CsI2F3 (space group #63) by r2SCAN+rVV10 → magnetic moment per atom 0.00 μB per atom
KCu2S2 (space group Imm2) by rev-vdW-DF2 → magnetic moment per atom 0.00 μB per atom
NbOBr2 (space group #5) by optB86b-vdW → magnetic moment per atom 0.00 μB per atom
Li2CaCeF8 (lithium calcium cerium fluoride) (space group #82) by r2SCAN+rVV10 → magnetic moment per atom 0.00 μB per atom
NaNbN2 (sodium niobium nitride) (space group #8) by DFT-r2SCAN → magnetic moment per atom 0.00 μB per atom
KNbMoO6 (space group Cc) by DFT-r2SCAN → magnetic moment per atom 0.00 μB per atom
intermetallic KNaSn (space group #194) by r2SCAN+rVV10 → magnetic moment per atom 0.00 μB per atom
CaSnS2 (calcium tin sulfide) (space group #141) by vdW-DF-cx → magnetic moment per atom 0.00 μB per atom
ZrGeO4 (space group #113) by DFT-PBE → magnetic moment per atom 0.00 μB per atom
intermetallic Na2Au8InAl7 (space group #5) by DFT-r2SCAN → magnetic moment per atom 0.00 μB per atom
Zn3P2F2 (space group #164) by DFT-r2SCAN → magnetic moment per atom 0.00 μB per atom
Li6MgBr6Cl2 (space group #225) by DFT-r2SCAN → magnetic moment per atom 0.00 μB per atom
LuTaO4 (lutetium tantalum oxide) (space group #141) by DFT-r2SCAN → magnetic moment per atom 0.00 μB per atom
MgSc2Se4 (magnesium scandium selenide) (space group #65) by HSE06+D3 → magnetic moment per atom 0.00 μB per atom
RuIrSb2 (ruthenium iridium antimonide) (space group #11) by r2SCAN+rVV10 → magnetic moment per atom 0.00 μB per atom
LaMg2Si2 (lanthanum magnesium silicide) (space group #139) by DFT-r2SCAN → magnetic moment per atom 0.00 μB per atom
intermetallic Zr7Rh3 (space group #186) by DFT-r2SCAN → magnetic moment per atom 0.00 μB per atom
Ag2LuScO4 (silver lutetium scandium oxide) (space group #166) by r2SCAN+rVV10 → magnetic moment per atom 0.00 μB per atom
CaPtH5 (calcium platinum hydride) (space group #71) by DFT-r2SCAN → magnetic moment per atom 0.00 μB per atom
intermetallic CaPdCu2Be2 (space group #65) by DFT-r2SCAN → magnetic moment per atom 0.00 μB per atom
CsCu2S2 (space group I4/mcm) by r2SCAN+rVV10 → magnetic moment per atom 0.03 μB per atom
Sr6GaGe (space group Amm2) by DFT-r2SCAN → magnetic moment per atom 0.00 μB per atom
HgBrF (space group #164) by r2SCAN+D4 → magnetic moment per atom 0.00 μB per atom
CdTeO4 (space group #13) by DFT-HSE06 → magnetic moment per atom 0.00 μB per atom